Computed values

Within ωB97M-V/SMD//B3LYP-D4, the splitting by OH⁻ dissolved in water of the Si-Si bond between adjacent SiH2 units of the ring SiH2(SiH2)5 (a cluster standing in for amorphous silicon) (plus 3 explicit H2O, etchant conc. 1 M, proceeding associatively) (remark: this method missed its lab check) is found to have an electronic energy of the product complex relative to the separated reactants of -121.9 kJ/mol.
borosilicate glass B-O scission by HF (aqueous, cluster model B(OH)2-OSi(OH)3) (plus 3 explicit H2O, etchant conc. 1 M, proceeding associatively) was studied in ωB97M-V/SMD//B3LYP-D4 (remark: this method missed its lab check), where its electronic energy of the product complex relative to the separated reactants equals -47.1 kJ/mol.
the cleavage of the Hf–O bond of the hafnium silicate cluster model HfF3-OSi(OH)3 by HF2⁻ in water (3 additional explicit water molecules, 1 M etchant, pathway in which the metal first binds the incoming group) was studied in ωB97M-V/SMD//B3LYP-D4 (remark: this method missed its lab check; includes the metal's uptake of water; the metal may hold too few waters; forms with a further bridge, which can be much lower, were left out), where its electronic energy of the product complex relative to the separated reactants equals -222.3 kJ/mol.
Within ωB97M-V/SMD//B3LYP-D4, the Si–Si bond-breaking reaction between HCl and the silicon model molecule SiH3-SiH3 in H2O solution (adduct-free direct pathway, 1 M etchant as a preformed complex, 3 added explicit waters) (remark: this method missed its lab check; a structure keeps a stray imaginary mode) is found to have an electronic energy of the product complex relative to the separated reactants of -73.4 kJ/mol.